Computed values

According to harmonic transition-state theory on optB88-vdW//rev-vdW-DF2, the reaction HCHO* → CH2* + O* on Ir(111) precovered with 1.9 hfac per nm² (1.61 nm² cell, hfac: hexafluoroacetylacetonate) (remark: the same calculation in rev-vdW-DF2 missed its lab check on clean surfaces' barriers; any barrier to entering the layer is left out) has a log10 of the unblocked reaction probability per gas-surface encounter at 300 °C (no blocking by the layer) of -5.7.

According to harmonic transition-state theory on optB88-vdW//rev-vdW-DF2, the reaction Ru(CH2CHCH2)2(cod)* → Ru(CH2CHCH2)(CH2CHCH)(cod)* + H* on Ru(0001) precovered with 1.9 CH2CHCH2 per nm² (1.59 nm² cell, cod: 1,5-cyclooctadiene) (remark: the same calculation in rev-vdW-DF2 missed its lab check on clean surfaces' barriers; any barrier to entering the layer is left out; may be too fast, as any rise to the separated fragments isn't counted) has a log10 of the unblocked reaction probability per gas-surface encounter at 300 °C (no blocking by the layer) of 0.0.

According to harmonic transition-state theory on RPBE//rev-vdW-DF2, the surface reaction HCOOH_ads → CHOH_ads + O_ads on Mo(321) with 5.4 × 10¹⁴ cm⁻² of preadsorbed I (A = 1.11 nm²) (remark: the layer rearranges into a higher form than its reference, and a lower one may exist; any barrier to entering the layer is left out) has a log10 of the unblocked reaction probability per gas-surface encounter at 300 °C (no blocking by the layer) of -13.8.

At the harmonic transition-state theory on optB88-vdW//rev-vdW-DF2 level, the surface reaction CH3CH2I_ads → CH3CHI_ads + H_ads on Rh(111) with 3.0 × 10¹⁴ cm⁻² of preadsorbed CH2CHCH2 (A = 1.01 nm²) (remark: the same calculation in rev-vdW-DF2 missed its lab check on clean surfaces' barriers; the barrier may be too high, as the path starts above the reactants' lowest state; any barrier to entering the layer is left out) shows a log10 of the unblocked reaction probability per gas-surface encounter at 300 °C (no blocking by the layer) of -3.6.